Calculated properties

DFT-PBEsol run on Ga2ZnCuSr (No. 119) finished: bulk modulus B_0 = 66 GPa
MACE-MPA-0 (machine-learned potential) run on Ca2HfNbSb4 (P2/m) finished: enthalpy of formation = -0.57 eV atom⁻¹
MACE-MPA-0 (machine-learned potential) run on ordered Mg0.4Zn0.2Cd0.4S0.4Te0.6 (No. 8) finished: enthalpy of formation = -0.72 eV atom⁻¹
DFT-PBEsol run on HfSeH2 (R3m) finished: bulk modulus B_0 = 115 GPa